[r2SCAN meta-GGA] cubic Cu-In-Sn compound CuInSn (F-43m), +2% strain applied along the [100] axis: atomic volume = 21 Å^3/atom